First-principles data

1. InGaZnO4 quenched into the amorphous state at 270 K ps⁻¹, In atom (bonded to 5 O; 2.57 Å from the defect) at interstitial H (charge -1; as H on metal; nearest metals In at 1.8 Å, In at 1.9 Å, In at 2.6 Å, Zn at 3.2 Å and In at 3.6 Å): LAK on r²SCAN geometries (remark: such values missed their lab check, which had only other elements; a learned potential made the glass; usually not the lowest form at this charge) C_Q(¹¹⁵In) -249 MHz